Al2 O5 Sn1 [Cmcm, orthorhombic], +0.8% biaxial strain in the (001) plane / DFT-PBEsol / strain energy per atom 1.218 meV atom⁻¹ / mean in-plane stress σ<sub>∥</sub> (positive = tensile) 2.327 GPa